Simulation summary

formula, system, theory, remark, result
"a free-standing (100) film of 6 cation layers cut from cubic (fluorite, Fm-3m) CeO2", with 3 HF taken up on each face per 29 Å² cell, r2SCAN+rVV10, not checked against measurements, "mean Bader charge of the cations in cation layer 1, counted inward from the surface and averaged over the two faces 2.49 e; mean Bader charge of the cations in cation layer 2, counted inward from the surface and averaged over the two faces 2.38 e; mean Bader charge of the cations in cation layer 3, counted inward from the surface and averaged over the two faces 2.38 e"
free-standing (201) slab of antipolar orthorhombic (Pbca) Hf0.5Zr0.5O2 with 8 cation layers, "indexed with a = 10.0 Å, b = 5.2 Å, c = 5.1 Å, alternating Hf/Zr layers, coverage of 6 H2O per 75 Å² surface cell on each side", r2SCAN+rVV10, not checked against measurements; some molecules are loosely bound and turn easily; sensitive to the arrangement of H, average cation Bader charge in cation layer 1 (counted from the surface with the higher vacuum level) 2.67 e; average cation Bader charge in cation layer 2 (counted from the surface with the higher vacuum level) 2.67 e; average cation Bader charge in cation layer 3 (counted from the surface with the higher vacuum level) 2.67 e; average cation Bader charge in cation layer 4 (counted from the surface with the higher vacuum level) 2.67 e; average cation Bader charge in cation layer 5 (counted from the surface with the higher vacuum level) 2.67 e; average cation Bader charge in cation layer 6 (counted from the surface with the higher vacuum level) 2.67 e